First-principles data

Formula, Space group, System, Theory, Remark, Result
MgTiGa6, P4/mmm, -, DFT (r2SCAN), -, density of states within about 0.2 eV of the Fermi level 0.359 states/eV per atom
RhAuSn2, P-3m1, at the lattice parameters of NiAuSn2, rMS-RPBEl, -, density of states within about 0.2 eV of the Fermi level 0.381 states/eV per atom; mean Fermi velocity 9.337 10⁵ m/s
SrAgSn, P6_3/mmc, -, r²SCAN+SOC, doubtful: it relaxed to a cell whose proportions differ from the given one's by over 8%; without LO-TO splitting, top optical phonon 154 cm⁻¹
SrIn5, P6/mmm, +3.38% shear strain between [11-20] and [0001], DFT (r2SCAN), -, density of states within about 0.2 eV of the Fermi level 0.469 states/eV per atom; energy relative to the unstrained cell 1.867 meV/atom; shear stress 0.620 GPa
MgGa2, R-3m, -, DFT (PBEsol), -, density 4.330 g/cm³; mean distance to the nearest neighbour 2.646 Å; lattice constant a 4.004 Å; lattice constant c 13.57 Å; mean distance from the Ga site to its 7 nearest neighbours 2.732 Å
TaZrTi2N4, Pmm2, -, hybrid DFT (HSE06), doubtful: it includes the strain energy of another functional's geometry, energy of formation -1.6 eV per atom
Mg3Cu2Pb, P4/mmm, -, DFT (LDA), -, lowest optical phonon at the zone centre (negative if imaginary) 43.56 cm⁻¹
LiCu3TiTe4, P-43m, -, hybrid DFT (HSE06), -, mean electron mass 2.33 electron masses
AuCu5Ga2, I4/mmm, -, MACE-MPA-0 (machine-learned potential), -, energy of formation -0.1 eV per atom
Al2TeSe4, I4/m, at 0.5 GPa, DFT (r2SCAN), -, volume 26 Å³ per atom
MgZn4Se3Te2, R3m, -, TASK, -, mean electron mass 0.21 electron masses
Ta2Nb3V, R-3m, -, DFT (r2SCAN), -, density 10.87 g/cm³; mean distance to the nearest neighbour 2.777 Å; lattice constant a 5.355 Å; lattice constant c 12.77 Å; mean distance from V to its 6 nearest neighbours 2.630 Å; mean distance from Nb to its 6 nearest neighbours 2.662 Å
Li2MgCl4, Cmmm, -, hybrid DFT (HSE06), -, calculated band gap 7.3 eV
LaNi, R-3m, -, DFT (PBEsol), -, lowest optical phonon at the zone centre (negative if imaginary) 43.58 cm⁻¹
Mg4IrCu, I422, -, DFT (r2SCAN), -, lowest optical phonon at the zone centre (negative if imaginary) 87.40 cm⁻¹
Li2AuI, Fm-3m, -, DFT (PBEsol), -, lowest optical phonon at the zone centre (negative if imaginary) 46.51 cm⁻¹